Computed values

Q: What does PW6B95-D3(BJ) on a saddle from the learned potential OrbMol-v2 give for the ligand-exchange pathway from RhCl(PF3)2 + SiH(CH3)3 to RhH(PF3)2 + SiCl(CH3)3 in the gas phase (remark: not checked against measurements; DFT didn't confirm this saddle)?
A: The relative electronic energy of the singlet TS for step 1 of 2 (separated reactants taken as zero) is -100.5 kJ/mol.

Q: What does optB88-vdW//rev-vdW-DF2 give for the reaction H$_2$* → 2 H* on Al-terminated Al$_3$Ta(110) precovered with 10.0 C per nm² (1.4 nm² cell) (remark: the same calculation in rev-vdW-DF2 missed its lab check on clean surfaces' barriers; the surface itself rearranges; the layer rearranges into a lower form than its reference; counts from the reactant's rearranged layer; may include a further rebuilding of the surface; a lower path may have been missed)?
A: The activation barrier relative to the adsorbed reactant is 0.42 eV.

Q: What does rev-vdW-DF2 give for the band of the symmetric Si-Cl stretch of Cl bonded to Si (mixed with the Si-Si stretch of SiH bonded to two Cl and Si; one mode per cell) at the reacting site after the step SiHCl3(g) → SiHCl2* + Cl* (at two neighbouring top atoms (bare Si and bare Si)) on otherwise H-passivated (111) surface of Si (1.2 nm² cell) (remark: the product may have lower forms)?
A: The mean bond length ⟨r⟩ of the stretching bonds is 2.069 angstrom.

Task: estimate the r2SCAN result for Be substituting for Ga next to a Ga vacancy defect (Be$_{Ga}$–Vac$_{Ga}$) in wurtzite GaN (space group P6$_3$mc, #186) (net spin 2 μB at charge +2 and 1 μB at charge +1) (remark: the same atoms are lower as another defect).
Answer: configuration-coordinate difference ΔQ between the q = +2 and q = +1 equilibrium geometries 1.91 amu^½ Å and peak atomic displacement for the +2/+1 charge-state pair 0.20 angstrom